Calculated properties

With r2SCAN, we obtain for a (100)-oriented surface of Pt$_8$Al (I4/mmm, tetragonal) (12.4 Å thick layer) an E$_{surf}$ of 2.23 J m⁻².
With r2SCAN, we obtain for Bi substituting for Te in a sheet of Ga2S2Te (1 in 12) a D(E) averaged from about 0.4 eV below to about 0.4 eV above E$_F$ of 0.195 states/eV per atom.